DFT results

FeMo (No. 221) / PBEsol+SOC / density of states within about 0.2 eV of the Fermi level 1.044 states/eV per atom / largest spin moment on one atom 1.767 μB / largest orbital moment on one atom, in size 0.049 μB